DFT (LDA) run on Ni4Pt2GeSi5 (space group Pm) (remark: doubtful: it includes the strain energy of another functional's geometry) finished: energy relative to the composition-weighted average of Ni6GeSi5 and Pt6GeSi5 in their Pm forms = 24.61 meV per atom
DFT (LDA) run on BiInSe3 (space group C2/m) finished: Hill-averaged shear modulus G_H = 19.39 GPa, E_VRH = 50.28 GPa
DFT-PBEsol run on simple cubic Ge, neutral vacancy, 32-atom host supercell finished: D(E) averaged from about 0.4 eV below to about 0.4 eV above E_F = 0.445 states/eV per atom
DFT-PBEsol run on CsBiF6, (11-20) thin film, thickness ≈ 8 Å, Cl substituted for the outermost F finished: mean nearest-neighbor separation = 2.198 Å, vertical distance between the top and bottom atoms = 8.634 Å, nearest-neighbor distance between a substituted site and the rest of the film = 2.408 Å
DFT-PBEsol run on 3R-MoS2, 2D slab, 1-layer-thick film finished: electron affinity (EA) = 4.18 eV; vs observed: MoS2 (P63/mmc): electron affinity = 4 eV
DFT-PBEsol run on K4HgP2 (11-20) (space group R-3m), 8.4 Å thick layer finished: calculated energy band gap = 0.41 eV
DFT-PBEsol run on Ni2GeSi (001) (space group P21), 13.8 Å thick layer finished: work function φ = 4.59 eV
DFT-PBE run on WTe2, 2D slab, +2% in-plane biaxial strain finished: electron affinity (EA) = 3.66 eV